At the r2SCAN level, a Re dopant on a Mo site paired with H at an interstitial site (Re_Mo–H_i) in molybdenite (MoS2) (space group P63/mmc) (2H stacking, cell parameters taken from experiment, defect charge 0) (remark: such values missed their lab check, which had only other elements) shows an initial-state S 2p BE shift vs. the perfect crystal (avg. of 2 atoms, 4.1 Å from defect center) of 0.11 eV, a Mo 3d binding energy shift relative to defect-free bulk in the initial-state approximation (single atom 4.7 Å from the defect centre) of -0.01 eV and a S 2p binding energy shift relative to defect-free bulk in the initial-state approximation (single atom 5.2 Å from the defect centre) of 0.01 eV.